Calculated properties

low-cristobalite SiO2 (101) facet terminated by single silanols at 4.9/nm², intact adsorbed SiH3(NEt2), adsorbed at an areal density of 0.61/nm² by r2SCAN on r2SCAN+rVV10 geometries -> adsorbate-induced vacuum level shift relative to the adsorbate-free surface -0.40 eV